DFT results

With ωB97M-V/SMD//B3LYP-D4 with no outer waters, we obtain for the neutral complex [WO2(C2HO4)(C2H2O4)(OH)(H2O)] in water (distorted octahedral, singlet, ligand bound by 2 carboxyl O, protonated at carboxyl O ×3; ligand, in any protonation state: oxalate) a smallest Wiberg bond index for carboxy O atoms bound to W of 0.18, a highest W–O(carboxyl) Wiberg bond order of 0.48, a min. WBI(W=O) of 1.54, a maximum tungsten–oxo bond order (Wiberg) of 1.77, a Wiberg index for the tungsten–hydroxide bond of 0.88 and a W–OH₂ bond order (Wiberg) of 0.29.